reactant complex of the gas-phase oxidative addition CoCp(CO) + CH3CH2I → Co(C2H5)CpI(CO), on the triplet surface / ωB97X-D3(BJ) / C-I distance (bond that the reaction breaks) 2.13 Å / C-I Mayer bond order (bond that the reaction breaks) 1.02 / Co-C distance (bond that the reaction forms) 3.75 Å / Co-C Mayer bond order (bond that the reaction forms) 0.00 / Co-I distance (bond that the reaction forms) 2.71 Å / Co-I Mayer bond order (bond that the reaction forms) 0.37
gas-phase reaction of W(CO)₅ with CH₃CH₂I giving the oxidative-addition product W(C₂H₅)I(CO)₅ / ωB97X-D3(BJ) / C-I distance (broken bond, in the product) 4.90 Å / C-I Mayer bond order (broken bond, in the product) 0.04 / W-C distance (new bond in the product) 2.35 Å / W-C Mayer bond order (new bond in the product) 0.76 / W-I distance (new bond in the product) 2.79 Å / W-I Mayer bond order (new bond in the product) 0.77
the gas-phase oxidative addition CuCl + CH3CH2I → Cu(C2H5)ClI / ωB97X-D3(BJ) (remark: a species has a lower, rearranged form; a species is a high-lying triplet, not what would really form) / C-I distance (broken bond, in the product) 4.03 Å / C-I Mayer bond order (broken bond, in the product) 0.00 / Cu-C distance (new bond in the product) 2.17 Å / Cu-C Mayer bond order (new bond in the product) 0.46 / Cu-I distance (new bond in the product) 2.40 Å / Cu-I Mayer bond order (new bond in the product) 1.03
reactant complex of the gas-phase oxidative addition Ir(MeCp) + CH3CH2I → Ir(C2H5)(MeCp)I, on the triplet surface / ωB97X-D3(BJ) / C-I distance (bond that the reaction breaks) 2.14 Å / C-I Mayer bond order (bond that the reaction breaks) 0.97 / Ir-C distance (bond that the reaction forms) 3.74 Å / Ir-C Mayer bond order (bond that the reaction forms) 0.03 / Ir-I distance (bond that the reaction forms) 2.54 Å / Ir-I Mayer bond order (bond that the reaction forms) 0.73
pre-reactive complex for the oxidative addition reaction Ru(CO)₃ + CH₃CH₂I → Ru(C₂H₅)I(CO)₃ in the gas phase, singlet state / ωB97X-D3(BJ) / C-I distance (bond that the reaction breaks) 2.14 Å / C-I Mayer bond order (bond that the reaction breaks) 0.99 / Ru-C distance (bond that the reaction forms) 3.76 Å / Ru-C Mayer bond order (bond that the reaction forms) 0.00 / Ru-I distance (bond that the reaction forms) 2.63 Å / Ru-I Mayer bond order (bond that the reaction forms) 0.52
gas-phase reaction of Rh(CH₂CHCH₂)(CO)₂ with CH₃CH₂I giving the oxidative-addition product Rh(CH₂CHCH₂)(C₂H₅)I(CO)₂ / ωB97X-D3(BJ) / C-I distance (broken bond, in the product) 3.29 Å / C-I Mayer bond order (broken bond, in the product) 0.02 / Rh-C distance (new bond in the product) 2.12 Å / Rh-C Mayer bond order (new bond in the product) 0.85 / Rh-I distance (new bond in the product) 2.66 Å / Rh-I Mayer bond order (new bond in the product) 0.87
gas-phase oxidative addition MoCp(CO)(NO) + CH3CH2I → Mo(C2H5)CpI(CO)(NO) / ωB97X-D3(BJ) / C-I distance (reacting bond in the second reactant) 2.13 Å / C-I Mayer bond order (reacting bond in the second reactant) 1.03 / Hirshfeld charge on the C at the reaction site in the second reactant -0.08 e
activated complex through which CH₃CH₂I oxidatively adds to Pt(CH₃)₂ in the gas phase to yield Pt(C₂H₅)(CH₃)₂I, singlet-state reaction / ωB97X-D3(BJ) / C-I distance (breaking bond) 2.53 Å / C-I Mayer bond order (breaking bond) 0.54 / Pt-C distance (forming bond) 2.05 Å / Pt-C Mayer bond order (forming bond) 0.63 / Pt-I distance (forming bond) 2.66 Å / Pt-I Mayer bond order (forming bond) 0.56
reactant complex of the gas-phase oxidative addition Ir(acac)(CO) + CH3CH2I → Ir(C2H5)(acac)I(CO), singlet; acac: acetylacetonate / ωB97X-D3(BJ) / C-I distance (bond that the reaction breaks) 2.13 Å / C-I Mayer bond order (bond that the reaction breaks) 0.99 / Ir-C distance (bond that the reaction forms) 3.58 Å / Ir-C Mayer bond order (bond that the reaction forms) 0.00 / Ir-I distance (bond that the reaction forms) 2.55 Å / Ir-I Mayer bond order (bond that the reaction forms) 0.69